Computed values

At the DFT-r2SCAN level, Si solute at the Σ9(221)[1-10] STGB in bcc W (substituting on the most open W site, one solute atom per 0.90 nm²) (remark: this method missed its lab check) shows a segregation energy from substitutional solution in bulk tungsten (negative when the solute is bound) of 0.01 eV.